Task: estimate the WC result for ScGaAl2N4 [P3m1].
Answer: hole conductivity effective mass (directional harmonic mean) 0.694 m0

Q: What does PBE+D3(BJ) give for HfZrSnS6 [P3m1]?
A: The hole conductivity effective mass (directional harmonic mean) is 0.708 m0.

Task: estimate the GLLB-SC result for Li2TaNbO6 [R3] (-3% uniaxial strain along [0001], other dimensions held) (remark: doubtful).
Answer: hole conductivity effective mass (directional harmonic mean) 3.053 m0

Q: What does r²SCAN+rVV10 give for GaAl5P3As3 [P3m1] (-1% biaxial strain in the (0001) plane)?
A: The hole conductivity effective mass (directional harmonic mean) is 0.325 m0.